| Crystal | Symmetry | System | Functional | Result |
|---|---|---|---|---|
| SrSnF6 | R-3 | Al substituting for Sn, 1 in 4 | r2SCAN meta-GGA | lattice constant a 5.991 Å; lattice constant c 14.97 Å; mean distance from the doped site to its 6 nearest neighbours 1.803 Å; change in volume per atom -6.586 % |
| Pd2Ag5 | P-1 | - | r2SCAN meta-GGA | lattice constant a 4.922 Å; lattice constant b 6.811 Å; lattice constant c 7.415 Å |